Simulation summary

According to rev-vdW-DF2, the reaction Ir(hfac)(CO)2* + O* → Ir(CF3C(O)CC(CF3)O)(CO)2* + OH* on Ir(111) (hfac: hexafluoroacetylacetonate) (remark: this method puts whole depositions too far uphill) has a reaction energy with each species adsorbed separately of 0.16 eV.
At the HSE06-D3(BJ)//r2SCAN+rVV10 level, the reaction Cl* + H* → HCl(g) (recombinative desorption) at neighbouring atoms of two dimers in one row (Ge-Cl and Ge-H) on otherwise hydrogen-terminated germanium (001)-2×1 surface in which the first atom shares its dimer with one tin atom (2.56 nm² cell) (remark: not checked against measurements) shows a reaction energy with products at infinite separation of 2.28 eV.
At the rev-vdW-DF2 level, the dissociation of adsorbed CHNH₂ into adsorbed CHNH and H on the Al/Sc-terminated Al₃Sc(111) surface (remark: not checked against measurements) shows a reaction energy with each species adsorbed separately of -0.24 eV.
At the r2SCAN+rVV10//rev-vdW-DF2 level, C₂H₅_ads → CH₃CH_ads + H_ads on silicon-terminated NbSi₂(101̄2) (remark: not checked against measurements) shows a reaction energy with each species adsorbed separately of 0.12 eV.
At the HSE06-D3(BJ)//r2SCAN+rVV10 level, the reaction O-H* + HfCp(NMe2)3 → O-Hf(C5H5)(NMe2)2* + HNMe2 (HfCp(NMe2)3 = (cyclopentadienyl)tris(dimethylamido)hafnium) at a full inhibitor layer of butanoic acid (bound by nPrCOOH + OH* → C4H7O2* + H2O; 3.4 per nm²), less one molecule per cell, on amorphous SiO₂ with 4.1 OH per 100 Å² of surface (1.45 nm² cell) (remark: not checked against measurements; one patch of a glass that a learned potential made; the slab has a lower form) shows a final-state energy with products adsorbed, relative to reactants at infinite separation of -2.08 eV.
According to optB88-vdW//rev-vdW-DF2, the reaction MoHCp2* → MoCp2* + H* on Mo(321) (remark: this method puts whole depositions too far uphill) has a reaction energy with each species adsorbed separately of -0.30 eV.
At the r2SCAN+rVV10//rev-vdW-DF2 level, the formation of HF* and H* from H₂* and F* on the Si-terminated PtSi (011) facet in the b < a < c cell setting (remark: not checked against measurements) shows a reaction energy with each species adsorbed separately of 1.01 eV.
According to optB88-vdW//r2SCAN+rVV10, the reaction HfI4 → HfI3* + I* at a full inhibitor layer of acetylacetone (enol) (bound by Hacac → C5H7O2* + ½ H2; 2.5 per nm²), less one molecule per cell, on clean Ru(0001) surface (1.57 nm² cell) (remark: not checked against measurements; the inhibitors move aside, over an unknown barrier) has a final-state energy with products adsorbed, relative to reactants at infinite separation of -3.30 eV.
According to optB88-vdW//rev-vdW-DF2, SiH_ads → H_ads + Si_ads on the (111) surface of nickel (remark: not checked against measurements) has a reaction energy with each species adsorbed separately of -0.14 eV.
At the rev-vdW-DF2//r2SCAN+rVV10 level, the reaction O-H* + MoO2Br2 → O-MoO2Br* + HBr on amorphous MoO3 with 4.1 OH per nm² (a model of molybdenum's native oxide) (1.46 nm² cell) (remark: not checked against measurements; one patch of a glass that a learned potential made) shows a reaction energy from the separated reactants to the separated products of 0.16 eV.
According to RPBE//rev-vdW-DF2, the reaction AlFI3* → AlI3* + F* on Al/Rh-terminated RhAl(110) (remark: this method puts whole depositions too far uphill; an adsorbate has partly split) has a reaction energy with each species adsorbed separately of 1.05 eV.
According to HSE06-D3(BJ)//r2SCAN+rVV10 with a CCSD(T) cluster correction, the etch step F(g) → F (on its neighbour Si), with the surface's Si-Si parted (the first reaction of F• near the Si-Si back bond of (*Si)2(*SiF)SiF) on Si(100)(2×1)-F, one F atop each dimer atom (1.18 nm² cell) (remark: not checked against measurements) has a reaction energy ΔEr from the isolated reactants to the product of -3.11 eV.
At the rev-vdW-DF2 level, the reaction Mo(NH2)Cp2* → MoCp2* + NH2* on Mo/N-terminated β-Mo2N(001) (remark: this method puts whole depositions too far uphill) shows a reaction energy with each species adsorbed separately of -0.27 eV.
According to rev-vdW-DF2, the reaction Al(CH3)2Cl* + RuCl2(CO)3* → Al(CH3)2Cl2* + RuCl(CO)3* on Al-terminated RuAl(100) (remark: this method puts whole depositions too far uphill) has a reaction energy with each species adsorbed separately of -0.64 eV.
At the rev-vdW-DF2//r2SCAN+rVV10 level, the reaction [C4H10N]* + MoCl5 → Cl* + [C4H10N]MoCl4 at a full inhibitor layer of butylamine (bound by BuNH2 → C4H10N* + ½ H2; 5.6 per nm²) on clean (100) surface of TiN (1.78 nm² cell) (remark: not checked against measurements; the separated products may be too high) shows a reaction energy from the separated reactants to the separated products of -1.09 eV.
According to RPBE//rev-vdW-DF2, SiBrI₃_ads → SiBrI₂_ads + I_ads on silicon-terminated Mo₃Si(110) (remark: not checked against measurements) has a reaction energy with each species adsorbed separately of -0.65 eV.
At the RPBE//rev-vdW-DF2 level, the reaction SiBrCH3* → CH3* + SiBr* on Si-terminated hexagonal MoSi2(10-11) (remark: not checked against measurements) shows a reaction energy with each species adsorbed separately of -0.25 eV.
At the optB88-vdW//rev-vdW-DF2 level, *Al(CH₃)Cl → *AlCl + *CH₃ on the Al-terminated (110) facet of Al₃Ta (remark: this method puts whole depositions too far uphill) shows a reaction energy with each species adsorbed separately of 0.66 eV.
At the rev-vdW-DF2//r2SCAN+rVV10 level, the reaction NH2* + H* → NH3(g) (recombinative desorption) at an adatom and the nearest rest atom (N-H and In-NH2) on otherwise hydrogen-terminated InN(0001) 2×2 surface with nitrogen adatoms (1.30 nm² cell) (remark: not checked against measurements; a structure isn't fully relaxed) shows a reaction energy with products at infinite separation of 2.42 eV and an energy cost of desorbing the gaseous product from the surface of 1.01 eV.
According to RPBE//rev-vdW-DF2, Al(C₂H₅)₂I_ads → Al(C₂H₅)₂_ads + I_ads on aluminum-terminated theta-phase CuAl₂(001) (remark: this method puts whole depositions too far uphill) has a reaction energy with each species adsorbed separately of 0.28 eV.
According to RPBE//rev-vdW-DF2, the reaction CH3I* → CH3* + I* on Co/Si-terminated CoSi(100) (remark: not checked against measurements) has a reaction energy with each species adsorbed separately of -0.93 eV.
At the ωB97M-V//r2SCAN+rVV10 level, the reaction O-H* + SiMe2(NMe2)2 → O-SiMe2(NMe2)* + HNMe2 (first ligand exchange) on hydroxylated m-HfO₂(1̄11) with 2.3 terminal and 2.3 bridging OH groups per nm² (1.31 nm² cell) (remark: not checked against measurements; other bonds change too) shows a reaction energy from separated reactants to separated products of -1.25 eV, an E_rxn with the gaseous product still adsorbed, relative to the separated reactants of -1.69 eV and an energy cost of desorbing the gaseous product from the surface of 0.44 eV.
According to optB88-vdW//rev-vdW-DF2, the reaction cyclo[CH(Si)CHCHCHCH]* → (Cp)* + Si* on Si-terminated C54-TiSi2(111) (remark: not checked against measurements; the surface itself rearranges) has a reaction energy with each species adsorbed separately of -0.32 eV.
According to PBE0-D3(BJ) on r2SCAN+rVV10 geometries, the reaction Si-N + HF → Si-F + H-N of one molecule with one Si-N bond in hydrogenated amorphous silicon nitride (SiN:H) with 20% H (modelled as Si44N62H26) (at one 1.79 Å bond picked for a low transition state, with the attacked Si bonded to 1 H and 3 N, and the leaving N to 1 H and 2 Si at angles of 109° and 136° to the bond) (remark: the same calculation in r2SCAN+rVV10 missed its lab check on reaction energies; the glass is a bond-switching model; the molecule falls apart with no barrier) has an overall reaction energy from the free gas molecule and guest-free glass to the product (negative if downhill) of -1.76 eV.